We ran LDA on CdHgSe2 (space group R3m) (-2% equibiaxial strain in (0001)) and found that its V/N is 27 Å3/atom.